When an O atom (bonded to 1 In and 2 Zn; 3.84 Å from the defect) at an O vacancy (charge +2; the missing O was bonded to 2 In and 1 Zn; nearest metals Zn at 2.1 Å, In at 2.4 Å, In at 2.8 Å, Zn at 3.1 Å and Zn at 3.1 Å) in a-InGaZnO (In:Ga:Zn = 2:1:3) is calculated with LAK on r2SCAN geometries (remark: such values missed their lab check; a learned potential made the glass; includes a lasting rearrangement of the glass), the NQCC C_Q for ¹⁷O is 3.83 MHz.
We ran r2SCAN on HSE06 geometries on a Nb dopant on a Zr site next to an O vacancy (Nb_{Zr}–V_{O}) in baddeleyite (zirconia) (charge -1, spin 1, on the O site with 4 Zr at a mean 2.21 Å, about C1 symmetry, nucleus: Zr with 7 O at 2.05 to 2.29 Å, 3.43 Å from the atom with the most spin) (remark: hardly checked against measurements for such a metal; the isotropic part is numerically unsure by about 3 MHz; the isotropic part lacks core polarization; in a test radical the isotropic part was over 25% off the all-electron value) and found that its a_iso(⁹¹Zr) is -3.73 MHz.
When Cl_S substitutional defect at a 30° Shockley partial with S core in cubic zinc sulfide (F4̄3m, No. 216) (Burgers vector 1/6⟨112⟩, line along ⟨110⟩, glide plane (111), core structure: glide set, unreconstructed, one defect per 15.2 Å of line) is calculated with r²SCAN, the shortest bond length of Cl at the dislocation core in the +1 charge state is 2.38 Å, the Löwdin atomic charge of Cl at the dislocation core (defect charge state +1) is -0.63 e, the core-centre distance of the minimum-energy site, charge +1 is 0.5 Å and the ΔV/V (Voronoi) of its most favorable site in the clean core (q = +1) is 10.1 %.
We ran r2SCAN+rVV10 on one Ar atom in amorphous MgAl₂O₄ network (at one cell's bottleneck, in a ring of 4 Al, 1 Mg and 5 O atoms, centred 1.57 Å from the nearest atom of the undisturbed glass, closest contact Ar to O 2.48 Å) (remark: a learned potential made the glass; bonds of the glass change; a lower path may be missing) and found that its hopping distance for the barrier crossing is 2.9 Å, its max. net displacement of a matrix atom in the diffusion jump is 1.4 Å, its single-hop migration barrier from the shallower site (coarser settings) is 0.18 eV and its activation energy for that single hop out of the deeper well (coarser computational settings) is 2.29 eV.